DFT results

## MoNb2Ti (Fm-3m), tungsten dopant on a niobium site, 1 out of 32
r2SCAN results
electronic DOS in a window of about ±0.4 eV centered on the Fermi energy: 1.341 states/eV per atom